We ran PBE+D3 on a substitutional Si impurity at the Al site (site 1 of 4) in monoclinic Al7Cu (C2/m) (substituted fraction x = 1/21) and found that its electronic density of states near the Fermi level (within about 0.4 eV) is 0.365 states/eV per atom. We ran LDA on TiW2HfSi4 (Pmm2) and found that its electronic density of states near the Fermi level (within about 0.4 eV) is 0.494 states/eV per atom. We ran WC on Te substituting for P (9-fold site) in LiCo6P4 (P-6m2) (12.5% Te) and found that its electronic density of states near the Fermi level (within about 0.4 eV) is 0.639 states/eV per atom. When N substituting for O (site 1 of 3) in Mg4CoO5 (R-3m) (6.67% N) is calculated with PBEsol, the electronic density of states near the Fermi level (within about 0.4 eV) is 0.265 states/eV per atom, the net spin magnetization integrated over the cell is 9.741 Bohr magnetons and the largest atomic spin magnetic moment is 2.599 Bohr magnetons. When a substitutional As impurity at the P site in rhombohedral WTiCP (R3m) (substituted fraction x = 1/7) is calculated with BLYP, the electronic density of states near the Fermi level (within about 0.4 eV) is 0.501 states/eV per atom. We ran PW91 on a substitutional F impurity at the N site (next to 2 Hf and 4 Zr) in monoclinic Zr5HfN6 (C2/m) (16.7% F doping) and found that its electronic density of states near the Fermi level (within about 0.4 eV) is 0.369 states/eV per atom. When a neutral Li-on-Be antisite in cubic CuIrBeLi (F-43m) (calculated in a cell of 32 atoms) is calculated with PBEsol, the electronic density of states near the Fermi level (within about 0.4 eV) is 0.287 states/eV per atom. We ran LDA on orthorhombic MoTa (Cmmm) and found that its electronic density of states near the Fermi level (within about 0.4 eV) is 0.727 states/eV per atom. When tetragonal TaSiC2 (P-4m2) is calculated with r2SCAN, the electronic density of states near the Fermi level (within about 0.4 eV) is 0.503 states/eV per atom. When RuWO5 (Amm2) is calculated with PBEsol, the electronic density of states near the Fermi level (within about 0.4 eV) is 0.260 states/eV per atom. When a neutral P-on-In antisite in Pt10In2AsP (Pmmm) (28-atom cell) is calculated with LDA, the electronic density of states near the Fermi level (within about 0.4 eV) is 0.317 states/eV per atom. We ran PBE+rVV10L on Ta2NbGe6 (C222) and found that its electronic density of states near the Fermi level (within about 0.4 eV) is 0.346 states/eV per atom. We ran PBEsol on S substituting for C in Ti4C3N (Pm-3m) (1 in 12) and found that its electronic density of states near the Fermi level (within about 0.4 eV) is 0.279 states/eV per atom. We ran PBE on As substituting for Ge (site 1 of 2) in Si3C2Ge (Pm) (1 in 4) and found that its electronic density of states near the Fermi level (within about 0.4 eV) is 0.136 states/eV per atom. We ran PBE on alpha-tin and found that its electronic density of states near the Fermi level (within about 0.4 eV) is 0.101 states/eV per atom. When a substitutional Al impurity at the Sn site in trigonal ordered Sn0.5Ge0.5Se2 (P-3m1) (substituted fraction x = 1/4) is calculated with LDA, the electronic density of states near the Fermi level (within about 0.4 eV) is 0.378 states/eV per atom. We ran SCAN on a substitutional Zn impurity at the Pt site in orthorhombic PtPdSrAs2 (Cmme) (substituted fraction x = 1/6) and found that its electronic density of states near the Fermi level (within about 0.4 eV) is 0.415 states/eV per atom. When a substitutional Ga impurity at the Si site (site 4 of 7) in trigonal ordered Sn0.25Si1.75GeC (P3m1) (4.76% Ga doping) is calculated with LDA, the electronic density of states near the Fermi level (within about 0.4 eV) is 0.105 states/eV per atom. When a neutral interstitial H atom in hexagonal close-packed osmium (36-atom supercell at +1.5% (0001) epitaxial strain) is calculated with PBEsol, the electronic density of states near the Fermi level (within about 0.4 eV) is 0.560 states/eV per atom. We ran r2SCAN on monoclinic ordered WVS3.5Se0.5 (Pm) and found that its electronic density of states near the Fermi level (within about 0.4 eV) is 0.416 states/eV per atom. When Zr2CN (P4/mmm) is calculated with LDA, the electronic density of states near the Fermi level (within about 0.4 eV) is 0.256 states/eV per atom. We ran PBE on a substitutional B impurity at the C site in rhombohedral ZrHf2CN (R3m) (25% B doping) and found that its electronic density of states near the Fermi level (within about 0.4 eV) is 0.524 states/eV per atom. When a substitutional Ga impurity at the Si site in orthorhombic ordered TaSi0.5Ge0.5 (Pmm2) (substituted fraction x = 1/8) is calculated with r2SCAN, the electronic density of states near the Fermi level (within about 0.4 eV) is 0.350 states/eV per atom. When rhombohedral Pb3Sn2Ge5 (R3m) is calculated with PBEsol, the electronic density of states near the Fermi level (within about 0.4 eV) is 0.138 states/eV per atom. When a substitutional Li impurity at the Ag site in tetragonal AgZnPt2 (P4/mmm) (substituted fraction x = 1/8) is calculated with PBEsol, the electronic density of states near the Fermi level (within about 0.4 eV) is 0.448 states/eV per atom. When a neutral Cu vacancy (6-fold site) in Ba2YCu3O8 (P4/mmm) (28-atom cell) is calculated with PBE, the electronic density of states near the Fermi level (within about 0.4 eV) is 0.703 states/eV per atom. We ran WC on a substitutional Au impurity at the Ni site (next to 4 Fe, 6 Ni and 2 Pt) in tetragonal Ni3Pt3Fe2 (P4mm) (16.7% Au doping) and found that its electronic density of states near the Fermi level (within about 0.4 eV) is 0.945 states/eV per atom, its spin polarization near the Fermi level is -50.17 %, its net spin magnetization integrated over the cell is 18.11 Bohr magnetons and its largest atomic spin magnetic moment is 3.088 Bohr magnetons. When Sn substituting for Ti (site 3 of 3) in Hf2Ti5N7 (P-1) (1 in 10) is calculated with r2SCAN+SOC, the electronic density of states near the Fermi level (within about 0.4 eV) is 0.375 states/eV per atom. We ran PBE on triclinic Mg2Li3 (P-1) and found that its electronic density of states near the Fermi level (within about 0.4 eV) is 0.450 states/eV per atom. When the (11-20) face of hexagonal cobalt(II) telluride (P63/mmc) (7.9 Å slab) is calculated with PBEsol, the electronic density of states near the Fermi level (within about 0.4 eV) is 0.974 states/eV per atom. We ran SCAN on a substitutional B impurity at the C site in trigonal WTaC (P3m1) (substituted fraction x = 1/9) and found that its electronic density of states near the Fermi level (within about 0.4 eV) is 0.335 states/eV per atom. When a neutral Co-on-Ni antisite (site 2 of 2) in orthorhombic Ni4CoSi10 (Immm) (calculated in a cell of 30 atoms) is calculated with r2SCAN+rVV10, the electronic density of states near the Fermi level (within about 0.4 eV) is 0.145 states/eV per atom.